DFT results

| Compound | Space group | System | expt. | Functional | Remark | Electron effective mass [m_e] |
|---|---|---|---|---|---|---|
| tungsten ditelluride (WTe2) | - | nanosheet, -1.5% biaxial strain in its plane | - | GGA-PBE | doubtful | 0.49 |
| Mg2CdZn3O6 | P3m1 | +2% biaxial strain in the (11-20) plane, other dimensions held | - | PBEsol+D3 | - | 0.23 |
| MgZn2O3 | Cmc21 | - | - | GGA-PBEsol | - | 0.23 |
| ordered MgTe0.25Se0.75 | R3m | -1% biaxial strain in the (0001) plane | - | GGA-PBE | - | 0.19 |
| cubic perovskite barium titanate | - | +3% biaxial strain in the (001) plane, other dimensions held | unstrained BaTiO3 (phase not stated): electron mass 10 m_e (smallest effective mass, slightly oxygen-deficient) | GGA-PBE | - | 0.65 |
| Ba3ZrPb2O9 | P-3m1 | - | - | GGA-PBE | - | 0.22 |
| Li2RhInO4 | P-3m1 | - | - | GGA-PBEsol | doubtful | 0.61 |
| CdZn2S2Se | P3m1 | +2.4% biaxial strain in the (0001) plane | - | PBE+D3(BJ) | - | 0.13 |
| PZT 50/50 (Pb2ZrTiO6) | Amm2 | -2% uniaxial strain along [100] | - | GGA-PBEsol | doubtful | 0.48 |
| CdPbSSe | Pmm2 | - | - | LDA | - | 0.31 |
| Zr3GeO8 | Pmmm | +3% uniaxial strain along [010] | - | LAK | - | 0.37 |
| ordered GaP0.75As0.25 | Cm | - | - | r2SCAN+D3(BJ) | doubtful | 0.28 |
| Mg3SSe2 | P3m1 | - | - | LDA | - | 0.19 |
| silicon carbide (SiC) | P3m1 | - | SiC (6H, P63mc): electron mass 0.69 m_e | revPBE | - | 0.36 |
| ordered Ge1.5Si1.5N4 | R3 | +4.5% shear strain between [0001] and [11-20] | - | RPBE | - | 0.36 |
| Sc2Ge2Te5 | P-3m1 | +3% biaxial strain in the (0001) plane, other dimensions held | - | rev-vdW-DF2 | doubtful: the result may have an error that comes from the set-up or the analysis | 0.46 |
| HfSnS4 | P-3m1 | - | - | LDA+SOC | - | 0.42 |
| calcite-type gallium borate | - | - | - | GGA-PBEsol | - | 0.57 |
| MgCdAl4O8 | F-43m | - | - | GGA-PBE | - | 0.34 |
| YAlN2 | R-3m | - | - | GGA-PBE | - | 0.32 |
| CaZnSn2O6 | R3 | - | - | GGA-PBE | - | 0.25 |
| BiSbSe2Cl2 | P21/m | - | - | PBE+D3 | - | 0.32 |
| fluorite calcium fluoride | - | -1% biaxial strain in the (111) plane | - | LDA | - | 0.55 |
| Sc2Se2Te | - | nanosheet, +2.4% biaxial strain in its plane | - | LDA | - | 0.85 |
| Pb2TiHfO6 | Pmm2 | - | - | LDA | doubtful | 0.96 |
| Li2PbTeO6 | R3 | - | - | revTPSS | - | 0.44 |
| MgZn2S2Se | P3m1 | - | - | GGA-PBEsol | - | 0.15 |
| ordered Sn0.5Si0.5O2 | Pc | - | - | r²SCAN | - | 0.57 |
| Li2SrGeS4 | I-42m | +1.6% biaxial strain in the (001) plane, other dimensions held | - | PBE+D3 | - | 0.47 |
| ordered In0.5Al1.5O3 | Cm | -1.5% biaxial strain in the (100) plane | - | GGA-PBEsol | - | 0.34 |
| NaBiSn2O6 | P4mm | at 3 GPa | - | GGA-PBE | - | 0.27 |
| BaSrHf2O6 | P4/mmm | -0.5% uniaxial strain along [001] | - | GGA-PBE | - | 0.48 |